Simulation summary

With r2SCAN meta-GGA, we obtain for ordered Mg₀.₅Zn₀.₅O [R3̄m, No. 166] a volume of 12.1 Å³/atom.